DFT results

Zn₂K₂RbCsO₄ [Amm2, no. 38] by r2SCAN+D3(BJ) -> formation energy -1.4 eV/atom
Bi₂MgSrK₂ [P-4m2, no. 115] by MACE-MPA-0 (machine-learned potential) -> formation energy -0.5 eV/atom
In3Al2P2As3 [R3m] by HSE06 -> formation energy -0.4 eV/atom
Ca₂BaO₃ [Immm, no. 71] by LDA -> formation energy -3.2 eV/atom
Hf₃ON [R3m, no. 160] by r²SCAN -> formation energy -1.8 eV/atom
PbLi₂F₆ [P-31m, no. 162] by HSE06 (remark: doubtful: it includes the strain energy of another functional's geometry) -> formation energy -2.5 eV/atom
Cd₅S₂SeTe₂ [I-4m2, no. 119] by r²SCAN -> formation energy -0.7 eV/atom
AcCuOTe [P4/nmm] by r²SCAN -> formation energy -2.1 eV/atom
PtOsCaSi₂ [I-4m2, no. 119] by GGA-PBEsol -> formation energy -0.8 eV/atom
Y₂LaCs₃S₆ [Cm, no. 8] by r2SCAN+SOC (remark: doubtful: it includes the strain energy of another functional's geometry) -> formation energy -2.2 eV/atom
Sc₂Cu₂SeSTe₂ [C2, no. 5] by r²SCAN -> formation energy -1.0 eV/atom
ZnMgSi₂Sb₄ [I-4, no. 82] by GGA-PBEsol -> formation energy 0.0 eV/atom
AlIn₅Sb₄As₂ [P3m1, no. 156] by r²SCAN -> formation energy -0.2 eV/atom
ZrS₂ [Fd-3m, no. 227] by GGA-PBEsol -> formation energy -1.6 eV/atom; vs experiment: ZrS2 (trigonal, P-3m1): formation enthalpy = -569 kJ/mol
Li2CdSnTeSe3 [Cm] by GGA-PBEsol -> formation energy -0.7 eV/atom
GaAlLi₂S₃Se [P1, no. 1] by r²SCAN -> formation energy -1.3 eV/atom
Ga₂Mg₄BaSi [P4/mmm, no. 123] by PET-MAD-S 1.6 (machine-learned potential) -> formation energy -0.3 eV/atom
Ba₄AsBr₅ [Immm, no. 71] by AM05 -> formation energy -2.2 eV/atom
Sn₂Cd₂PAs₃ [C2, no. 5] by HSE06 -> formation energy -0.2 eV/atom
SrCa2Ga4 [Immm] by HSE06 -> formation energy -0.5 eV/atom
AuK₃Se₂ [R-3c, no. 167] by MS-B86bl -> formation energy -1.0 eV/atom
Al₃IrNb₂ [P6₃/mmc, no. 194] by LDA -> formation energy -0.6 eV/atom
VScO₄ [Cmcm, no. 63] by LDA -> formation energy -3.2 eV/atom
Cs3Cd2Cl7 [I4/mmm] by BLYP (remark: doubtful: it includes the strain energy of another functional's geometry) -> formation energy -1.6 eV/atom
Zn₄MgS₃Se₂ [R3m, no. 160] by GGA-PBEsol -> formation energy -0.9 eV/atom
Ge₂SnS₂Se [P3m1, no. 156] by LDA -> formation energy -0.4 eV/atom
Nb₂Hf₂CN₂ [Imm2, no. 44] by MACE-MPA-0 (machine-learned potential) -> formation energy -1.1 eV/atom
Cu₂NbTaSi₄ [P4mm, no. 99] by r²SCAN -> formation energy -0.4 eV/atom
V₂MgS₄ [C2/m, no. 12] by HSE06 (remark: doubtful: a missing or small moment may come from starting with too little spin, or none) -> formation energy -1.2 eV/atom
GaAgZr₄ [I422, no. 97] by PET-OMat-S (machine-learned potential) -> formation energy -0.2 eV/atom
CuCNSe [P6₃mc, no. 186] by LDA (remark: doubtful: it includes the strain energy of another functional's geometry) -> formation energy 0.3 eV/atom
CuPdLaCa [Amm2, no. 38] by GGA-PBEsol -> formation energy -0.4 eV/atom